DFT results

formula & symmetry & theory & remark & bulk modulus K [GPa] \\
\hline
tetragonal Mn$_{8}$Co & I4/mmm, tetragonal & MEAM (force field) & not the ground state & 143 \\